Computed values

HgNi2TeO6 (R3) by r2SCAN+U => electrons per atom (filled shells, Hg 5d) 9.9, band centre from the valence band top (filled shells, Hg 5d) -4.99 eV, electrons per atom (filled shells, Ni 3d) 8.2, band centre from the valence band top (filled shells, Ni 3d) -2.64 eV, electrons per atom (filled shells, Te 5s) 0.7, band centre from the valence band top (filled shells, Te 5s) -9.98 eV
Hf₃TeCl₇ (Cm, monoclinic) by r2SCAN+rVV10 => electrons per atom (filled shells, Hf 5d) 2.6, band centre from the valence band top (filled shells, Hf 5d) -3.51 eV, electrons per atom (filled shells, Te 5s) 1.8, band centre from the valence band top (filled shells, Te 5s) -11.06 eV, electrons per atom (filled shells, Te 5p) 4.3, band centre from the valence band top (filled shells, Te 5p) -2.43 eV
CsCuTcBr6 (P312) by r2SCAN+rVV10 => electrons per atom (filled shells, Cs 5p) 6.0, band centre from the valence band top (filled shells, Cs 5p) -8.53 eV, electrons per atom (filled shells, Cu 3d) 9.8, band centre from the valence band top (filled shells, Cu 3d) -0.90 eV, electrons per atom (filled shells, Tc 4d) 5.4, band centre from the valence band top (filled shells, Tc 4d) -3.74 eV
RbGdP₂S₆ (P1̄, triclinic) by r2SCAN+rVV10 => electrons per atom (filled shells, Rb 4p) 6.0, band centre from the valence band top (filled shells, Rb 4p) -9.70 eV, electrons per atom (filled shells, Gd 5d) 1.7, electrons per atom (filled shells, Gd 4f) 7.1, band centre from the valence band top (filled shells, Gd 4f) -4.57 eV, electrons per atom (filled shells, P 3p) 2.9
BaAgScF₆ (P3̄1c, trigonal) by r²SCAN => electrons per atom (filled shells, F 2p) 5.7, band centre from the valence band top (filled shells, F 2p) -3.61 eV
Cs3AuPo (P63/m) by r2SCAN+rVV10 => electrons per atom (filled shells, Cs 5p) 6.0, band centre from the Fermi level (filled shells, Cs 5p) -10.94 eV, electrons per atom (filled shells, Au 5d) 9.8, band centre from the Fermi level (filled shells, Au 5d) -4.40 eV, electrons per atom (filled shells, Po 6p) 5.3, band centre from the Fermi level (filled shells, Po 6p) -2.59 eV
La₂FePtO₆ (P1̄, triclinic) by r2SCAN+U => electrons per atom (filled shells, Pt 5d) 7.6, band centre from the valence band top (filled shells, Pt 5d) -4.45 eV, electrons per atom (filled shells, O 2p) 4.9, band centre from the valence band top (filled shells, O 2p) -3.99 eV
Ag₃Zn₆Al (P2₁/m, monoclinic) by r²SCAN => electrons per atom (filled shells, Ag 4d) 9.8, band centre from the Fermi level (filled shells, Ag 4d) -5.58 eV, electrons per atom (filled shells, Zn 3d) 10, band centre from the Fermi level (filled shells, Zn 3d) -7.91 eV, electrons per atom (filled shells, Al 3p) 3.1, band centre from the Fermi level (filled shells, Al 3p) -4.37 eV
CuCd₂GaS₄ (Cm, monoclinic) by r²SCAN => electrons per atom (filled shells, Ga 4p) 1.6, electrons per atom (filled shells, S 3p) 5.0, band centre from the valence band top (filled shells, S 3p) -3.69 eV
Y₄ZnInAl₂ (R3̄m, rhombohedral) by r²SCAN => electrons per atom (filled shells, In 5p) 2.2, band centre from the Fermi level (filled shells, In 5p) -2.31 eV, electrons per atom (filled shells, Al 3p) 2.3, band centre from the Fermi level (filled shells, Al 3p) -1.99 eV
Ba₃ZnFe₂O₉ (P3̄m1, trigonal) by r2SCAN+U => electrons per atom (filled shells, Ba 5p) 5.9, band centre from the Fermi level (filled shells, Ba 5p) -9.75 eV, electrons per atom (filled shells, Zn 3d) 9.8, band centre from the Fermi level (filled shells, Zn 3d) -5.41 eV, electrons per atom (filled shells, Fe 3d) 5.7, band centre from the Fermi level (filled shells, Fe 3d) -5.41 eV
BaSrOTe (Cmcm, orthorhombic) by r2SCAN+rVV10 => electrons per atom (filled shells, Te 5p) 5.3, band centre from the valence band top (filled shells, Te 5p) -1.31 eV
Ag₃Au₈In₂ (Cmmm, orthorhombic) by r²SCAN => electrons per atom (filled shells, Ag 4d) 9.9, band centre from the Fermi level (filled shells, Ag 4d) -4.48 eV, electrons per atom (filled shells, Au 5d) 9.7, band centre from the Fermi level (filled shells, Au 5d) -4.62 eV, electrons per atom (filled shells, In 5s) 1.4, band centre from the Fermi level (filled shells, In 5s) -5.69 eV
Ba₇Nb₄MoO₂₀ (P3m1, trigonal) by r²SCAN => electrons per atom (filled shells, Ba 5p) 5.9, band centre from the valence band top (filled shells, Ba 5p) -10.70 eV, electrons per atom (filled shells, Nb 4d) 2.7, band centre from the valence band top (filled shells, Nb 4d) -3.19 eV, electrons per atom (filled shells, Mo 4d) 3.5, band centre from the valence band top (filled shells, Mo 4d) -5.13 eV
Ti4GaSnN2 (P-6m2) by r²SCAN => electrons per atom (filled shells, Ti 3d) 2.8, band centre from the Fermi level (filled shells, Ti 3d) -2.67 eV, electrons per atom (filled shells, Ga 4s) 1.2, band centre from the Fermi level (filled shells, Ga 4s) -6.34 eV, electrons per atom (filled shells, Ga 4p) 2.3, band centre from the Fermi level (filled shells, Ga 4p) -2.91 eV
KTlNbCl₆ (P3̄1c, trigonal) by r2SCAN+rVV10 => electrons per atom (filled shells, K 3p) 6.0, band centre from the valence band top (filled shells, K 3p) -13.83 eV, electrons per atom (filled shells, Tl 6s) 2.0, band centre from the valence band top (filled shells, Tl 6s) -4.68 eV, electrons per atom (filled shells, Tl 6p) 0.7, electrons per atom (filled shells, Nb 4d) 3.5